DFT results

## AgTeF6 in Fm-3m, neutral Ag monovacancy, 32-atom cell, from the pure elements
DFT-r2SCAN results
remark: doubtful
E_form: 0.5 eV

## ZnPo in F-43m, (110) surface, 15.5 Å film
PET-MAD-S 1.6 (machine-learned potential) results
surface formation energy: 0.3 J/m2

## Y3RuAu2 in P4/mmm, (110) surface, 9.8 Å film
DFT-r2SCAN results
electron work function: 3.4 eV

## CuPt2Co in R-3m, (11-20)-oriented surface, 13.4 Å film
DFT-r2SCAN results
mean nearest-neighbour distance: 2.579 Å
film thickness (nucleus to nucleus): 12.07 Å
closest atom–atom distance: 2.443 Å